Compound & Case & Functional & Remark & BDE at 0 K [eV] \\
\hline
CrCl$_{4}$ + O channel of gas-phase CrOCl$_{4}$ dissociation & - & ωB97M-V//ωB97X-D3(BJ) & not checked against measurements; spin-contaminated & 1.83 \\
the gas-phase dissociation ZnEt(NHMe) → ZnEt + NHMe & - & B2GP-PLYP-D3(BJ)//ωB97X-D3(BJ) & not checked against measurements & 3.17 \\
SbH$_{2}$ + Br channel of gas-phase SbH$_{2}$Br dissociation & - & ωB97M-V//ωB97X-D3(BJ) & not checked against measurements & 2.60 \\
gas-phase dissociation AlMe2(NHtBu) → AlMe2 + NHtBu & - & B2GP-PLYP-D3(BJ)//ωB97X-D3(BJ) & not checked against measurements & 4.37 \\
gas-phase dissociation ZrCp2Cl2 → ZrCpCl2 + Cp & - & r2SCAN-D4//ωB97X-D3(BJ) & not checked against measurements & 3.54 \\
MoF$_{3}$Cl + Cl channel of gas-phase MoF$_{3}$Cl$_{2}$ dissociation & - & PBE0-D3(BJ)//ωB97X-D3(BJ) & not checked against measurements & 2.44 \\
the gas-phase dissociation SiMe2(tBu) → SiMe2 + tBu & - & B2GP-PLYP-D3(BJ)//ωB97X-D3(BJ) & not checked against measurements & 2.31 \\
gas-phase dissociation As(iPr)Cl2 → As(iPr)Cl + Cl & - & PBE0-D3(BJ)//ωB97X-D3(BJ) & not checked against measurements & 3.34 \\
gas-phase dissociation ZnMe(iPr) → Zn(iPr) + CH3 & - & CCSD(T)//ωB97X-D3(BJ) & not checked against measurements & 3.08 \\
reaction BCl(NH$_{3}$)(g) → BCl(g) + NH$_{3}$(g) & - & ωB97M-V//ωB97X-D3(BJ) & not checked against measurements & 0.21 \\
gas-phase dissociation RhCp(CO)(py) → RhCp(CO) + pyridine & py: pyridine & B2GP-PLYP-D3(BJ)//ωB97X-D3(BJ) & not checked against measurements; a ground state's spin is unsure & 1.65 \\
gas-phase dissociation RuEt → Ru + C2H5 & - & CCSD(T)//ωB97X-D3(BJ) & not checked against measurements; a species has a lower, rearranged form; an atom's spin-orbit lowering may be too small & 2.11 \\
gas-phase dissociation GaMe2(NCO) → GaMe2 + NCO & - & PBE0-D3(BJ)//ωB97X-D3(BJ) & not checked against measurements & 4.62 \\
ScH(OH) + H channel of gas-phase ScH$_{2}$(OH) dissociation & - & B2GP-PLYP-D3(BJ)//ωB97X-D3(BJ) & not checked against measurements & 3.02 \\
SbBr$_{2}$ + H channel of gas-phase SbHBr$_{2}$ dissociation & - & ωB97M-V//ωB97X-D3(BJ) & not checked against measurements & 2.55 \\
the gas-phase dissociation TaBr5 → TaBr4 + Br & - & CCSD(T)//ωB97X-D3(BJ) & not checked against measurements & 2.78 \\
gas-phase dissociation MgCpBr → MgBr + Cp & - & r2SCAN-D4//ωB97X-D3(BJ) & not checked against measurements & 3.43 \\
ZnCl + I channel of gas-phase ZnClI dissociation & - & PBE0-D3(BJ)//ωB97X-D3(BJ) & not checked against measurements & 3.24 \\
gas-phase dissociation GeCl3(NHMe) → GeCl2(NHMe) + Cl & - & ωB97M-V//ωB97X-D3(BJ) & not checked against measurements & 3.83 \\
the gas-phase dissociation Mo(NtBu)2(OH)2 → Mo(NtBu)(OH)2 + NtBu & - & PBE0-D3(BJ)//ωB97X-D3(BJ) & not checked against measurements; a ground state's spin is unsure & 4.62 \\
PtOCl + Cl channel of gas-phase PtOCl$_{2}$ dissociation & - & B2GP-PLYP-D3(BJ)//ωB97X-D3(BJ) & not checked against measurements; a ground state's spin is unsure & 2.19 \\
gas-phase dissociation WO(OMe) → W(OMe) + O & - & B2GP-PLYP-D3(BJ)//ωB97X-D3(BJ) & not checked against measurements; a ground state's spin is unsure & 7.84 \\
reaction TaF$_{5}$(OH$_{2}$)(g) → TaF$_{5}$(g) + H$_{2}$O(g) & - & B2GP-PLYP-D3(BJ)//ωB97X-D3(BJ) & not checked against measurements & 0.92 \\
TaH$_{2}$ + F channel of gas-phase TaH$_{2}$F dissociation & - & ωB97M-V//ωB97X-D3(BJ) & not checked against measurements; a ground state's spin is unsure & 6.90 \\
HfCl$_{2}$(OAc) + Cl channel of gas-phase HfCl$_{3}$(OAc) dissociation & - & B2GP-PLYP-D3(BJ)//ωB97X-D3(BJ) & not checked against measurements & 5.26 \\
SnI + Br channel of gas-phase SnBrI dissociation & - & B2GP-PLYP-D3(BJ)//ωB97X-D3(BJ) & not checked against measurements & 3.30 \\
the gas-phase dissociation RhCp(CO)(py) → Rh(CO)(py) + Cp & py: pyridine & r2SCAN-D4//ωB97X-D3(BJ) & not checked against measurements & 3.07 \\
gas-phase dissociation InMe(OEt) → In(OEt) + CH3 & - & CCSD(T)//ωB97X-D3(BJ) & not checked against measurements & 0.59 \\
the gas-phase dissociation Rh(CO)2(NO) → Rh(CO)2 + NO & - & PBE0-D3(BJ)//ωB97X-D3(BJ) & not checked against measurements & 1.87 \\
the gas-phase dissociation Ge(OH)4 → Ge(OH)3 + OH & - & B2GP-PLYP-D3(BJ)//ωB97X-D3(BJ) & not checked against measurements & 4.47 \\
ZrCl$_{3}$ + Cl channel of gas-phase ZrCl$_{4}$ dissociation & - & CCSD(T)//ωB97X-D3(BJ) & not checked against measurements & 4.88 \\
the gas-phase dissociation HfCpH2 → HfH2 + Cp & - & CCSD(T)//ωB97X-D3(BJ) & not checked against measurements & 4.79 \\